Calculated properties

free pair of neutral carbon and tungsten atoms, most stable electronic state found, E = 0 for the dissociated atoms by scalar-relativistic PBE0 (remark: not checked against measurements; lacks spin-orbit coupling, which matters here) => interaction energy (0.8 Å apart) 122.9 eV, interaction energy (0.9 Å apart) 69.85 eV, interaction energy (1 Å apart) 38.99 eV, interaction energy (1.1 Å apart) 20.53 eV, interaction energy (1.2 Å apart) 9.299 eV, interaction energy (1.3 Å apart) 2.447 eV
reaction Zn(N(CH3)2)(C2H5)* → Zn(N(CH3)2)* + C2H5* on W(110) by optB88-vdW//rev-vdW-DF2 (remark: the same calculation in rev-vdW-DF2 missed its lab check) => activation barrier from the adsorbed reactant 0.38 eV, energy of the transition state relative to the gas-phase reactant -2.44 eV
indium zinc oxide (amorphous, 1 In per 5 Zn), O atom (bonded to 4 Zn; 3.15 Å from the defect) at interstitial H (charge +1; as a hydroxyl; nearest metals Zn at 2.4 Å, Zn at 2.4 Å, Zn at 2.4 Å, Zn at 2.5 Å and Zn at 2.5 Å) by r²SCAN (remark: such values missed their lab check; a learned potential made the glass) => quadrupole coupling C_Q of ¹⁷O 2.57 MHz, field-gradient asymmetry η 0.70
amorphous In-Ga-Zn oxide (In:Ga:Zn = 2:1:1), Ga atom (bonded to 4 O and 1 H; to 5 O without the defect; 1.71 Å from the defect) at interstitial H (charge -1; as H on metal; nearest metals Ga at 1.7 Å, Ga at 1.7 Å, Ga at 2.8 Å, Ga at 3.1 Å and Zn at 3.3 Å) by LAK on r²SCAN geometries (remark: such values missed their lab check; a learned potential made the glass; usually not the lowest form at this charge) => quadrupole coupling C_Q of ⁷¹Ga 12.0 MHz
a-InGaZnO<sub>4</sub> obtained at a quenching rate of 3 K ps⁻¹, O atom (bonded to 1 In, 2 Ga and 1 Zn; 2.76 Å from the defect) at an O vacancy holding two H (charge 0; as two H on metals; the missing O was bonded to 3 In and 1 Zn; nearest metals Zn at 1.9 Å, In at 2.2 Å, In at 2.2 Å, In at 2.3 Å and Ga at 3.1 Å) by HSE06 on r²SCAN geometries (remark: such values missed their lab check; a learned potential made the glass) => quadrupole coupling C_Q of ¹⁷O -2.21 MHz
tetragonal (P42/nmc) HfO2 with N on 1.56% of the anion sites and F on 1.56% of the anion sites, supercell of Hf<sub>32</sub>O<sub>62</sub>NF, σ<sub>ij</sub> = 0 for all components by r²SCAN+rVV10 => volume per cation site 33.05 Å³
Co at the Σ5 (210)[001] symmetric tilt grain boundary in fcc Rh, substituting for Rh, 3.1 solute atoms per nm² by PBEsol + Landauer transport (remark: the same calculation in r2SCAN missed its lab check on pure metals' clean boundaries; what a magnetic solute adds depends strongly on the functional; may not be converged) => specific resistance of one spin channel alone (spin up) 0.820 fΩ m², specific resistance of one spin channel alone (spin down) 0.777 fΩ m²
the gas-phase ion-pair formation e⁻ + WO2Me → WO2⁻ + CH3⁺ + e⁻ by CCSD(T)//ωB97X-D3(BJ) (remark: not checked against measurements; some of this molecule's thresholds have a large triples correction; spin-contaminated) => thermochemical threshold energy at 0 K 11.01 eV